monoclinic (P21/c) HfO2 with La on 6.25% of the cation sites and compensating vacancies on 1.56% of the O sites, clamped to the polar phase's (001) plane at -2% biaxial strain, in its own lowest orientation, one quasi-random Hf30La2O63 cell | LDA (remark: not checked against measurements) | energy relative to the polar Pca21 film: -10.7 meV per formula unit
antipolar Pbca phase of Hf0.5Zr0.5O2 with Ba substituted on 3.12% of the cation sites and 1.56% of the O sites vacant for charge compensation, clamped to the polar phase's (111) plane at +1% biaxial strain, in its own lowest orientation, one quasi-random Zr16Hf15BaO63 cell | r²SCAN+rVV10 (remark: not checked against measurements) | energy relative to the polar Pca21 film: -10.3 meV per formula unit
antipolar orthorhombic (Pbca) ZrO2 doped with 6.25 cat.% Sn, clamped to the polar phase's (111) plane at +2% biaxial strain, in its own lowest orientation, one quasi-random Zr30Sn2O64 cell | HSE06 on r²SCAN+rVV10 geometries (remark: not checked against measurements) | energy relative to the polar Pca21 film: 21.1 meV per formula unit
polar orthorhombic Hf0.5Zr0.5O2 (space group 29) with cation-site Ga at 12.5% and compensating O vacancies on 3.12% of the O sublattice, clamped to the polar phase's (001) plane at -2% biaxial strain, in its own lowest orientation, one quasi-random Hf14Zr14Ga4O62 cell | r2SCAN (remark: not checked against measurements) | energy relative to the polar Pca21 film: -19.0 meV per formula unit
polar orthorhombic ZrO2 (space group 29) with cation-site Ga at 6.25% and compensating O vacancies on 1.56% of the O sublattice, clamped to the polar phase's (001) plane at 0% biaxial strain, in its own lowest orientation, one quasi-random Zr30Ga2O63 cell | PBEsol (remark: not checked against measurements) | energy relative to the polar Pca21 film: 0.0 meV per formula unit
antipolar Pbca phase of ZrO2 with In substituted on 6.25% of the cation sites and 1.56% of the O sites vacant for charge compensation, clamped to the polar phase's (001) plane at -2% biaxial strain, in its own lowest orientation, one quasi-random Zr30In2O63 cell | LDA (remark: not checked against measurements) | energy relative to the polar Pca21 film: -42.5 meV per formula unit
tetragonal-phase Hf0.5Zr0.5O2 with space group P42/nmc, clamped to the polar phase's (011) plane at -1% biaxial strain, in its own lowest orientation, one quasi-random Hf16Zr16O64 cell | HSE06 on r²SCAN+rVV10 geometries (remark: the same calculation in r2SCAN+rVV10 missed its lab check) | energy relative to the polar Pca21 film: 49.1 meV per formula unit
vacancy-compensated, anion-doped Pca2₁ HfO2 with N on 3.12% of anion sites and 1.56% of O sites empty, clamped to the polar phase's (111) plane at -2% biaxial strain, in its own lowest orientation, Hf32O61N2 cell | r²SCAN+rVV10 (remark: not checked against measurements) | energy relative to the polar Pca21 film: 0.0 meV per formula unit
monoclinic HfO2 (P21/c) alloyed with Y and Nb at 6.25% and 6.25% of the metal sites, respectively, clamped to the polar phase's (001) plane at 0% biaxial strain, in its own lowest orientation, one quasi-random Hf28Y2Nb2O64 cell | PBEsol (remark: not checked against measurements) | energy relative to the polar Pca21 film: -47.0 meV per formula unit
Ba-doped tetragonal (P42/nmc) HfO2 with Ba on 6.25% of cation sites and compensating vacancies on 3.12% of O sites, clamped to the polar phase's (001) plane at -2% biaxial strain, in its own lowest orientation, one quasi-random Hf30Ba2O62 cell | PBEsol (remark: the same calculation in r2SCAN+rVV10 missed its lab check; the tetragonal cell is distorted, and is tetragonal only on average) | energy relative to the polar Pca21 film: 2.7 meV per formula unit
vacancy-compensated Be-doped Hf0.5Zr0.5O2 (monoclinic, P21/c) with 3.12% Be on cation sites and 1.56% vacancies on O sites, clamped to the polar phase's (111) plane at -2% biaxial strain, in its own lowest orientation, one quasi-random Zr16Hf15BeO63 cell | r²SCAN+rVV10 (remark: not checked against measurements; the monoclinic phase is strongly distorted) | energy relative to the polar Pca21 film: 0.7 meV per formula unit
polar o-Hf0.5Zr0.5O2 with 12.5% of the cations replaced by Ce, clamped to the polar phase's (001) plane at 0% biaxial strain, in its own lowest orientation, one quasi-random Hf14Zr14Ce4O64 cell | r²SCAN+rVV10 (remark: not checked against measurements) | energy relative to the polar Pca21 film: 0.0 meV per formula unit
antipolar Pbca phase of HfO2 with Mg substituted on 6.25% of the cation sites and 3.12% of the O sites vacant for charge compensation, clamped to the polar phase's (111) plane at +2% biaxial strain, in its own lowest orientation, one quasi-random Hf30Mg2O62 cell | r2SCAN (remark: not checked against measurements) | energy relative to the polar Pca21 film: 2.9 meV per formula unit
polar orthorhombic (Pca21) HfO2 with Ca on 6.25% of the cation sites and compensating vacancies on 3.12% of the O sites, clamped to the polar phase's (001) plane at 0% biaxial strain, in its own lowest orientation, one quasi-random Hf30Ca2O62 cell | LDA (remark: not checked against measurements) | energy relative to the polar Pca21 film: 0.0 meV per formula unit
tetragonal (P42/nmc) Hf0.5Zr0.5O2 with Gd on 12.5% of the cation sites and compensating vacancies on 3.12% of the O sites, clamped to the polar phase's (001) plane at 0% biaxial strain, in its own lowest orientation, one quasi-random Hf14Zr14Gd4O62 cell | r²SCAN+rVV10 (remark: this method missed its lab check; the tetragonal cell is distorted, and is tetragonal only on average) | energy relative to the polar Pca21 film: -7.3 meV per formula unit
polar orthorhombic HfO2 (space group 29) with cation-site Y at 6.25% and compensating O vacancies on 1.56% of the O sublattice, clamped to the polar phase's (001) plane at -1% biaxial strain, in its own lowest orientation, one quasi-random Hf30Y2O63 cell | HSE06 on r²SCAN+rVV10 geometries (remark: not checked against measurements) | energy relative to the polar Pca21 film: 0.0 meV per formula unit
polar orthorhombic (Pca21) HfO2 with Sn on 6.25% of the cation sites, clamped to the polar phase's (001) plane at +2% biaxial strain, in its own lowest orientation, one quasi-random Hf30Sn2O64 cell | r2SCAN (remark: not checked against measurements) | energy relative to the polar Pca21 film: -14.2 meV per formula unit